Simulation summary

Mg4GaBi (R-3m), bismuth-site lead, 14.3% Pb; PBEsol; unit-cell parameter a: 4.670 Å; c-axis length: 23.52 Å; average nearest-neighbor distance at the 8-coordinate dopant site: 2.958 Å; relative change in mean atomic volume: -0.297 %
ordered Hf0.75Zr0.25N (Pm-3m); r2SCAN; DOS near E_F (about ±0.4 eV): 0.289 states/eV per atom
wurtzite MgTe, (10-10)-oriented surface, 15.8 Å film; PBEsol; ionization potential (IP): 5.88 eV
HfSnO4 (Cmmm), (100)-oriented surface, 6.8 Å film; MS2; calculated direct band gap: 2.112 eV
RbLi6BiO6 (R-3m), neutral lithium vacancy, 28-atom cell; PBE+D3(BJ); total spin moment m_s of the cell: 0.969 Bohr magnetons; maximum local spin moment: 0.115 Bohr magnetons
rock salt TiN, (110)-oriented surface, 4.5 Å film; PW91; DOS near E_F (about ±0.2 eV): 0.568 states/eV per atom
ordered Ga0.75Al0.25As0.75Sb0.25 (Pm), neutral antimony self-interstitial, 32-atom cell, from the pure elements; PBEsol (remark: doubtful); formation enthalpy: 2.94 eV
NaNO2 (Imm2), (110) surface, 6.1 Å film; HSE06@PBE; CBM depth below vacuum: 2.35 eV
W3CrMo2N6 (R3); PET-OMat-S (machine-learned potential); bulk modulus: 334 GPa
ordered PbS0.5Se0.5 (P4/mmm), (110)-oriented surface, 12.0 Å film; PW91; ionization potential (IP): 4.39 eV
GeSi2N4 (Cc), neutral nitrogen on the germanium site, 28-atom cell, from the pure elements; SCAN (remark: doubtful: it includes the strain energy of another functional's geometry); formation enthalpy: 7.43 eV
PtCuSn2 (Pnnm), (010) surface, 14.3 Å film; PBE; surface formation energy: 0.82 J/m2
2H-AlP; PBEsol; E_f: -0.57 eV atom⁻¹ [measured: AlP (F-43m): formation enthalpy = -166.5 kJ/mol (single crystal, 298 K)]
Mo2CrWB16 (P-1); r2SCAN; DOS near E_F (about ±0.4 eV): 0.102 states/eV per atom
cubic ScN, (001)-oriented surface, 8.9 Å film; PW91; ionization potential (IP): 3.52 eV
In4ScAlN6 (Cm); PBE; calculated density: 5.762 g/cm3; mean NN distance: 2.075 Å; unit-cell parameter a: 18.14 Å; cell length b: 3.485 Å; c-axis length: 5.611 Å; angle between the a and c axes of the conventional cell: 90.43 deg